Calculated properties

In2GaAlSiTe4 [P1] by Boltzmann equation in r2SCAN+rVV10 -> ratio of largest to smallest principal lattice thermal conductivity at 300 K from the phonon Boltzmann equation at the r²SCAN level 1.14, r2SCAN BTE phonon thermal conductivity κ_ph in the direction of poorest heat conduction at 300 K 4.02 W/mK, direction-averaged lattice contribution to the thermal conductivity at 300 K from Boltzmann transport theory at the r2SCAN level 4.27 W/mK
BaSnGeSbAs [Pm] by Boltzmann equation in r2SCAN (remark: without scattering by electrons) -> ratio of largest to smallest principal lattice thermal conductivity at 300 K from the phonon Boltzmann equation at the r²SCAN level 1.12, r2SCAN BTE phonon thermal conductivity κ_ph in the direction of poorest heat conduction at 300 K 0.60 W/mK, direction-averaged lattice contribution to the thermal conductivity at 300 K from Boltzmann transport theory at the r2SCAN level 0.65 W/mK
SnMn2S4 [Cmmm, #65] by Boltzmann equation in r2SCAN (remark: without scattering by spins) -> ratio of largest to smallest principal lattice thermal conductivity at 300 K from the phonon Boltzmann equation at the r²SCAN level 1.76, r2SCAN BTE phonon thermal conductivity κ_ph in the direction of poorest heat conduction at 300 K 2.16 W/mK, directionally averaged lattice contribution to the thermal conductivity at 300 K (DFT, r2SCAN) 2.7 W/mK
IrThSb [P6_3mc, #186] by Boltzmann equation in r2SCAN (remark: without scattering by electrons; metallic, and in good metals electrons carry most of the heat; the lattice part leaves out scattering by electrons, so may be too high) -> ratio of largest to smallest principal lattice thermal conductivity at 300 K from the phonon Boltzmann equation at the r²SCAN level 1.35, r2SCAN BTE phonon thermal conductivity κ_ph in the direction of poorest heat conduction at 300 K 1.21 W/mK, direction-averaged lattice contribution to the thermal conductivity at 300 K from Boltzmann transport theory at the r2SCAN level 1.35 W/mK
cadmium oxide [Fm-3m, #225] by Boltzmann equation in r2SCAN (remark: without scattering by electrons) -> ratio of largest to smallest principal lattice thermal conductivity at 300 K from the phonon Boltzmann equation at the r²SCAN level 1.00, r2SCAN BTE phonon thermal conductivity κ_ph in the direction of poorest heat conduction at 300 K 11.67 W/mK, direction-averaged lattice contribution to the thermal conductivity at 300 K from Boltzmann transport theory at the r2SCAN level 11.67 W/mK
Cr11Rb8Cs2Te16 [Cm, #8] by Boltzmann equation in r2SCAN (remark: without scattering by spins) -> ratio of largest to smallest principal lattice thermal conductivity at 300 K from the phonon Boltzmann equation at the r²SCAN level 2.33, r2SCAN BTE phonon thermal conductivity κ_ph in the direction of poorest heat conduction at 300 K 0.15 W/mK, direction-averaged lattice contribution to the thermal conductivity at 300 K from Boltzmann transport theory at the r2SCAN level 0.26 W/mK
MgZn7O8 [Cm] by Boltzmann equation in r2SCAN -> ratio of largest to smallest principal lattice thermal conductivity at 300 K from the phonon Boltzmann equation at the r²SCAN level 1.09, r2SCAN BTE phonon thermal conductivity κ_ph in the direction of poorest heat conduction at 300 K 26.08 W/mK, average frequency-normalised phonon broadening at 300 K at the r2SCAN level 0.9 %, directionally averaged lattice contribution to the thermal conductivity at 300 K (DFT, r2SCAN) 27.22 W/mK
MnGeO4 [P2/c, #13] by Boltzmann equation in r2SCAN (remark: without scattering by spins) -> ratio of largest to smallest principal lattice thermal conductivity at 300 K from the phonon Boltzmann equation at the r²SCAN level 1.16, r2SCAN BTE phonon thermal conductivity κ_ph in the direction of poorest heat conduction at 300 K 27.97 W/mK, direction-averaged lattice contribution to the thermal conductivity at 300 K from Boltzmann transport theory at the r2SCAN level 29.67 W/mK
rock-salt zinc oxide [Fm-3m, #225] by Boltzmann equation in r2SCAN -> ratio of largest to smallest principal lattice thermal conductivity at 300 K from the phonon Boltzmann equation at the r²SCAN level 1.00, r2SCAN BTE phonon thermal conductivity κ_ph in the direction of poorest heat conduction at 300 K 10.27 W/mK, average frequency-normalised phonon broadening at 300 K at the r2SCAN level 6.2 %, direction-averaged lattice contribution to the thermal conductivity at 300 K from Boltzmann transport theory at the r2SCAN level 10.27 W/mK [experiment: ZnO (hexagonal, P63mc): thermal conductivity 54 W/(m K) (300 K, mean over crystal axes)]
Be2SeS [P-42c] by Boltzmann equation in r2SCAN -> ratio of largest to smallest principal lattice thermal conductivity at 300 K from the phonon Boltzmann equation at the r²SCAN level 1.04, r2SCAN BTE phonon thermal conductivity κ_ph in the direction of poorest heat conduction at 300 K 51.44 W/mK, mean fractional phonon linewidth at T = 300 K from r²SCAN Boltzmann transport calculations 0.30 %, directionally averaged lattice contribution to the thermal conductivity at 300 K (DFT, r2SCAN) 52.7 W/mK
LaCrOS2 [Pnma] by Boltzmann equation in r2SCAN (remark: without scattering by spins) -> ratio of largest to smallest principal lattice thermal conductivity at 300 K from the phonon Boltzmann equation at the r²SCAN level 2.89, r2SCAN BTE phonon thermal conductivity κ_ph in the direction of poorest heat conduction at 300 K 4.11 W/mK, directionally averaged lattice contribution to the thermal conductivity at 300 K (DFT, r2SCAN) 7 W/mK
ZnGaGeN3 [Pna21] by Boltzmann equation in r2SCAN -> ratio of largest to smallest principal lattice thermal conductivity at 300 K from the phonon Boltzmann equation at the r²SCAN level 1.29, r2SCAN BTE phonon thermal conductivity κ_ph in the direction of poorest heat conduction at 300 K 60.44 W/mK, mean fractional phonon linewidth at T = 300 K from r²SCAN Boltzmann transport calculations 0.52 %, directionally averaged lattice contribution to the thermal conductivity at 300 K (DFT, r2SCAN) 69.1 W/mK
Al5Sc3O12 [Ia-3d, #230] by Boltzmann equation in r2SCAN -> ratio of largest to smallest principal lattice thermal conductivity at 300 K from the phonon Boltzmann equation at the r²SCAN level 1.00, mean fractional phonon linewidth at T = 300 K from r²SCAN Boltzmann transport calculations 2.58 %, direction-averaged lattice contribution to the thermal conductivity at 300 K from Boltzmann transport theory at the r2SCAN level 5.14 W/mK
HgMg2S3 [Fdd2, #43] by Boltzmann equation in r2SCAN -> ratio of largest to smallest principal lattice thermal conductivity at 300 K from the phonon Boltzmann equation at the r²SCAN level 1.04, r2SCAN BTE phonon thermal conductivity κ_ph in the direction of poorest heat conduction at 300 K 1.66 W/mK, mean fractional phonon linewidth at T = 300 K from r²SCAN Boltzmann transport calculations 2.37 %, direction-averaged lattice contribution to the thermal conductivity at 300 K from Boltzmann transport theory at the r2SCAN level 1.70 W/mK
VS3 [P2_1/m, #11] by Boltzmann equation in r2SCAN+rVV10 (remark: without scattering by spins) -> ratio of largest to smallest principal lattice thermal conductivity at 300 K from the phonon Boltzmann equation at the r²SCAN level 10.45, r2SCAN BTE phonon thermal conductivity κ_ph in the direction of poorest heat conduction at 300 K 1.28 W/mK, direction-averaged lattice contribution to the thermal conductivity at 300 K from Boltzmann transport theory at the r2SCAN level 8.05 W/mK, r²SCAN+rVV10 κ_l,avg at T = 300 K and grain size d = 50 nm 4.7 W/mK
Rb4Pt3S5 [Fmmm] by Boltzmann equation in r2SCAN -> ratio of largest to smallest principal lattice thermal conductivity at 300 K from the phonon Boltzmann equation at the r²SCAN level 2.97, r2SCAN BTE phonon thermal conductivity κ_ph in the direction of poorest heat conduction at 300 K 0.54 W/mK, average frequency-normalised phonon broadening at 300 K at the r2SCAN level 2.9 %, direction-averaged lattice contribution to the thermal conductivity at 300 K from Boltzmann transport theory at the r2SCAN level 1.03 W/mK